DFT results

formula, symmetry, case, theory, result
orthorhombic Sb2Se3, Pnma, "K on Sb's site, on the 4c site with 6 Se neighbours at a mean 2.95 Å", r2SCAN+rVV10, Bader charge of the K atom (defect charge 0) 0.78 e; Bader charge of the K atom (defect charge -2) 0.78 e
InAl3As4, P-43m, "K on Al's site, an ordered alloy", r2SCAN meta-GGA, Bader charge of the K atom (defect charge -2) 0.73 e